First-principles data

[r²SCAN] Ca5MgGa2 (Fmmm, orthorhombic): cell length a = 11.52 Å, unit-cell parameter b = 11.52 Å, unit cell dimension c = 15.29 Å
[HSE] Li6NCl3 (P-3m1, trigonal), (11-20) surface, d_slab = 3.6 Å: EA = 1.71 eV
[r²SCAN+D3(BJ)] TaPt2 (Pnma, orthorhombic), (001) surface, d_slab = 12.8 Å: workfunction = 4.14 eV
[LDA] ordered GeS0.5Te0.5 (P2_1/m, monoclinic), (010) surface, d_slab = 4.0 Å (remark: doubtful: it includes the strain energy of another functional's geometry): surface energy per unit area = 0.33 J/m^2
[HSE] Hf3Zr4TiN8 (R-3m), B substituting for N (next to 3 Hf and 3 Zr), 1 in 16: density of states within about 0.4 eV of the Fermi energy = 0.275 states/eV per atom
[r²SCAN+rVV10] Ca4Rh4In15Sn (Amm2, orthorhombic): density of states within about 0.4 eV of the Fermi energy = 0.214 states/eV per atom
[vdW-DF-C09] ordered Sr0.5Ca0.5Ga, (010) slab, around 8 Å in thickness, indices relative to the ordered structure's axes: density of states within about 0.2 eV of the Fermi energy = 0.621 states/eV per atom
[r²SCAN+rVV10] Cu2ZnAl2 (Pmmn), (100) surface, 8.1 Å film: workfunction = 4.68 eV
[LDA] ordered WSe1.5Te0.5, sulfur at the selenium position (site 1 of 3) in a sheet, doped with 16.7% sulfur: calculated energy gap between occupied and unoccupied states = 0.031 eV
[GGA-PBEsol] ScNi8P2 (C2/m): K0 = 203 GPa
[r²SCAN] LaAuAs, (11-20) film, about 9 Å thick (on the ordered crystal's own axes), with Ag for the outermost Au: workfunction = 3.92 eV
[HSE] IrCo2AgAl4 (R-3m, rhombohedral): density of states within about 0.2 eV of the Fermi energy = 0.514 states/eV per atom
[optB88-vdW] WAl4 (Cm), Sn substituting for Al (site 2 of 7), 1 in 24: density of states within about 0.4 eV of the Fermi energy = 0.275 states/eV per atom
[r²SCAN] MgHgZnS3 (P3m1, trigonal): cell length a = 3.987 Å, unit cell dimension c = 19.74 Å
[SevenNet-0 (machine-learned potential)] BaCdOS (P6_3mc, hexagonal), (11-20) surface, d_slab = 8.3 Å: surface energy per unit area = 0.44 J/m^2
[GGA-PBEsol] Ti4CuBi2 (I4/mcm) (remark: without LO-TO splitting): ω_max(Γ) = 322 cm^-1